DFT results

Compound, Symmetry, Functional, Volume [Å³/atom]
ordered In0.5Al0.25Ga0.25S, C2, r²SCAN, 24.7
RhCu5, P2/m, MACE-MPA-0 (machine-learned potential), 12.5
Sr3Ga3Ge2NbO14, P321, HSE, 13.7
HfTi3CrC5, R3m, PET-OMat-S (machine-learned potential), 10.3